orthorhombic C₁₀H₄F₂O₂S in Pnma, no. 62, at 1.5 GPa by LDA => calculated bandgap 3.07 eV
hexagonal molybdenum monocarbide in P6₃/mmc, no. 194 by r2SCAN => bulk modulus B 354 GPa
orthorhombic AlB₄Sb₅ in Imm2, no. 44 by MACE-MPA-0 (machine-learned potential) (remark: without LO-TO splitting) => highest-frequency Γ mode without LO–TO splitting 486 cm⁻¹
C8H5NiS5 in P21, at 6 GPa by PBEsol => maximum site-projected spin moment 0.322 Bohr magnetons
FeRh2Al3 in P4/mmm, +3.6% shear strain between [100] and [001] by PET-OMat-S (machine-learned potential) => strain energy Es 6.030 meV atom⁻¹, shear stress τ 4.153 GPa
rhombohedral ordered In₀.₇₅Ga₀.₂₅P in R3̄m, no. 166, at 6 GPa by r2SCAN => ΔV/V -5.798 %
hexagonal Hf₄PbC₂As in P6̄m2, no. 187 by PET-OMat-S (machine-learned potential) => C44 97.06 GPa, ν_VRH 0.252, longitudinal acoustic velocity (polycrystalline average) 4.544 km/s, polycrystalline shear wave velocity 2.616 km/s, θD^el 336.0 K
monoclinic Si₂HCl₅ in P2₁/c, no. 14, at 0.5 GPa by rVV10 (remark: doubtful) => electron band mass 1.99 m0